Calculated properties

compound & space group & case & functional & theoretical band gap E$_g$ [eV] \\
\hline
CaO$_6$SnSrTi & Pmmm & at 2.5 GPa & GLLB-SC & 5.2 \\